First-principles data

Crystal; Symmetry; Method; Formation energy [eV atom⁻¹]
ordered Mg0.25Cd0.75B2; P6/mmm, no. 191; OFR2; 0.32